First-principles data

Formula, Case, Method, Remark, Result
wurtzite gallium mononitride, "H interstitial defect paired with Si on the Ga site, net magnetization 1 μB (q = +1), 0 μB (q = 0)", r²SCAN, one charge is never the lowest (negative U); the pair isn't bound at some charges; this method missed its lab check, E(+/0) - E_VBM 0.79 eV; E_CBM - E(+/0) 1.57 eV
reaction Mo(N(CH3)2)4* → Mo(CH3NCH2)(N(CH3)2)3* + H* on Si-terminated tetragonal MoSi2(112) precovered with 4.8 CH3 per nm², surface cell area 1.65 nm², RPBE//rev-vdW-DF2, "the barrier may be too high, as the path starts above the reactants' lowest state; the reactant is unbound in this method, so this means little", activation energy (Ea) relative to the adsorbed reactant state 3.72 eV